DFT results

At the HSE06 level, MoIn2Ba3O9 in P-3m1 shows a computed band gap of 3.01 eV.
At the r2SCAN level, MoPrC2 in Pnma shows an energy of formation of -0.19 eV/atom.
At the HSE06 level, NbKO2 in P-6m2 shows a computed band gap of 1.79 eV.
At the HSE06 level, Fr2SiF6 in Fm-3m shows a volume of 21.7 Å³/atom.